Simulation summary

HISS gives H_i point defect near the interface of a-La<sub>2</sub>O<sub>3</sub> on a-SiO<sub>2</sub> (3.5 Å into the amorphous SiO2 from interface 2, bonded to 1 O at charge +1, bonded to 1 Si at charge -1) (remark: one site in one model; one charge is only metastable; not converged with the cell's size; its depth differs with its charge; the same calculation in HSE06 missed its lab check) a (+1/0) charge transition level above the VBM of amorphous La<sub>2</sub>O<sub>3</sub> of 5.75 eV.